| Compound | Space group | Theory | Average Pt-site bond length (6 nearest neighbors) [Å] |
|---|---|---|---|
| monoclinic hafnium platinum sulfide Hf3PtS8 | #10 | PBE+D3(BJ) | 2.426 |
| monoclinic palladium platinum silicide PdPtSi2 | #11 | DFT (PBE) | 2.525 |
| monoclinic ruthenium palladium platinum germanide RuPdPt2Ge4 | #6 | DFT (PBEsol) | 2.554 |
| monoclinic Pt2PAsSe6 | #8 | rev-vdW-DF2 | 2.570 |